{"compound": "clean RuAl(110) surface", "system": "surface Ru atom (bonded to 6 Al and 4 Ru, and to 2 C and Co of the adsorbate; 0.3 Å above the adsorbate-free surface's top heavy atom) beside reacted CoCp2 (split into C10H8Co (on Ru) and 2 × H (on Ru)), coverage 1.00 × 10¹⁴ cm⁻²", "method": "PBEsol ΔSCF on r²SCAN+rVV10 geometries", "remark": "its lab check passed, but had no case like this; other products may be lower", "Ru 3d5/2 binding energy shift relative to the substrate peak [eV]": 0.47}